First-principles data

Within r²SCAN on HSE06 geometries, a Fe atom occupying a Hf lattice site in hafnium(IV) silicate (HfSiO₄) (I4₁/amd) (charge -1, spin 5/2, about D2d symmetry, nucleus: Hf with 8 O at 2.06 to 2.28 Å, 3.56 Å from the atom with the most spin, mean of 4 alike) is found to have an atomic spin population (Voronoi partitioning) of 0.002 electrons.

A defect pair of a Nb atom occupying a Hf lattice site and a F interstitial defect in m-hafnium(IV) oxide (charge -2, spin 1, about C1 symmetry, nucleus: Hf with 7 O at 2.03 to 2.35 Å and 1 F at 2.27 Å, 3.38 Å from the atom with the most spin) was studied in DD-PBE0 on HSE06 geometries, where its atomic spin population (Voronoi partitioning) equals 0.005 electrons.

A defect pair of a Zn substitutional and a Co interstitial defect in elemental silicon (Si) (charge 0, spin 1/2, about Cs symmetry, nucleus: Si with 3 Si at 2.33 to 2.37 Å, 1 Zn at 2.44 Å and 1 Co at 2.64 Å, 2.64 Å from the atom with the most spin, mean of 2 alike) was studied in PBEsol on HSE06 geometries (remark: the ground state is unsure; may be spin-contaminated), where its atomic spin population (Voronoi partitioning) equals 0.044 electrons.

An Au substitutional in germanium (Ge) (at the measured lattice, charge -2, spin 1/2, about Cs symmetry, nucleus: Ge with 3 Ge at 2.41 to 2.46 Å and 1 Au at 2.42 Å, 3.89 Å from the atom with the most spin, mean of 2 alike) was studied in PBEsol on HSE06 geometries (remark: not a gapped ground state in this method; sensitive to the k-mesh), where its atomic spin population (Voronoi partitioning) equals 0.033 electrons.